At the r2SCAN+rVV10 level, HfTi2Al4 (I4/mmm) shows a volume of 17 Å³/atom.
At the r2SCAN level, Hf3Ge3N8 (R-3m) shows a density of 8.800 g/cm³, a mean distance to the nearest neighbour of 2.036 Å, a lattice constant a of 6.073 Å, a lattice constant c of 15.34 Å, a mean distance from Ge to its 4 nearest neighbours of 2.045 Å and a mean distance from Hf to its 4 nearest neighbours of 2.089 Å.
According to TPSS, tetragonal SrNiSi (P4/nmm, tetragonal) has a density of states within about 0.2 eV of the Fermi level of 0.622 states/eV per atom.
At the r2SCAN level, monoclinic Nb10CoRh (C2/m, monoclinic) (+3% (100) biaxial strain, out-of-plane dimension fixed) shows a density of states within about 0.4 eV of the Fermi level of 0.989 states/eV per atom, an energy relative to the unstrained cell of 37.59 meV/atom and a mean in-plane stress, positive in tension of 11.11 GPa.
According to PET-OMat-S (machine-learned potential), Cu2ZnTiS2Se2 (Fmm2) has a lowest optical phonon at the zone centre (negative if imaginary) of 61.28 cm⁻¹.
According to DD-RSH-CAM, BI3 (P63/m) (at 6 GPa) has a computed smallest direct gap of 3.329 eV.
At the HSE06 level, hexagonal LaPtZn (P63/mmc, hexagonal) shows a lowest optical phonon at the zone centre (negative if imaginary) of 60.48 cm⁻¹.
According to PET-MAD-S 1.6 (machine-learned potential), rhombohedral MgZn4Se3Te2 (R3m, rhombohedral) has an elastic constant C44 of 20.58 GPa, a Poisson's ratio (Hill average) of 0.296, a longitudinal speed of sound in a polycrystal of 4.087 km/s, a transverse speed of sound in a polycrystal of 2.201 km/s and an elastic Debye temperature of 247.7 K.
According to r2SCAN, cubic KSrAs (F-43m, cubic) has a mean electron effective mass of 0.22 m_e.
According to HSE06, tetragonal Ba2RuRhSi2 (P-4m2, tetragonal) (remark: doubtful: it relaxed to a cell whose proportions differ from the given one's by over 8%) has a density of states within about 0.2 eV of the Fermi level of 0.642 states/eV per atom, a shear modulus (Hill average) of 20.57 GPa, a Young's modulus (Hill average) of 50.46 GPa, an elastic constant C11 of 136.3 GPa, an elastic constant C12 of 32.90 GPa and an elastic constant C13 of 8.57 GPa.
According to PBEsol, orthorhombic YScO3 (yttrium scandate) (Imma, orthorhombic) (at p = 10 GPa) has a computed smallest direct gap of 3.757 eV.
According to BLYP, orthorhombic In2H2I3Br (Fmm2, orthorhombic) (remark: doubtful) has a mean electronic relative permittivity of 5.575 and a long-wavelength refractive index (mean over directions) of 2.361.
At the r2SCAN level, cubic CdRh2Al (Fm-3m, cubic) shows a density of states within about 0.2 eV of the Fermi level of 0.320 states/eV per atom and a mean Fermi velocity of 6.913 10⁵ m/s.
At the PBEsol level, tetragonal CsMg4Bi3 (P4/mmm, tetragonal) shows an elastic Debye temperature of 166.8 K.
According to r2SCAN, tetragonal TiRu2Al3 (P4/mmm, tetragonal) has a formation energy of -0.6 eV/atom.
According to PBEsol, orthorhombic AuCa (Cmcm, orthorhombic) has a density of states within about 0.2 eV of the Fermi level of 0.545 states/eV per atom, a Drude plasma energy (mean over directions) of 4.165 eV and a resistivity times mean free path, ρλ (mean over directions) of 17.23 10⁻¹⁶ Ω m².
At the r2SCAN level, trigonal Ti6As (P-31m, trigonal) shows a volume of 19 Å³/atom.
At the PBEsol level, orthorhombic Al3NP2 (Imm2, orthorhombic) shows a shear modulus (Hill average) of 57.46 GPa, a Young's modulus (Hill average) of 146.7 GPa, a Poisson's ratio (Hill average) of 0.277, a Vickers hardness (empirical estimate) of 8.677 GPa and a longitudinal speed of sound in a polycrystal of 8.395 km/s.
According to LDA, MgPdCuGa (F-43m) has a lowest optical phonon at the zone centre (negative if imaginary) of 115.0 cm⁻¹.
At the LDA level, TaNbAu2 (P4/mmm) (remark: doubtful) shows a density of states within about 0.2 eV of the Fermi level of 0.784 states/eV per atom and a mean Fermi velocity of 4.316 10⁵ m/s.
According to r2SCAN, orthorhombic Pd5PtGe3 (Amm2, orthorhombic) has a density of states within about 0.4 eV of the Fermi level of 0.229 states/eV per atom, a highest zone-centre vibration of the computed cell of 239.0 cm⁻¹ and an energy of mixing from Pt2Ge and Pd2Ge in the P-62m structure of -22.07 meV/atom.
According to PBEsol, CsRbNa2S2 (P4mm) has an elastic Debye temperature of 208.1 K.
At the r2SCAN level, tetragonal MgPb2Zn2Se5 (I-4m2, tetragonal) shows a volume of 29 Å³/atom.
According to OFR2, rhombohedral Y3C (R-3m, rhombohedral) has a density of states within about 0.2 eV of the Fermi level of 1.130 states/eV per atom and a mean Fermi velocity of 1.777 10⁵ m/s.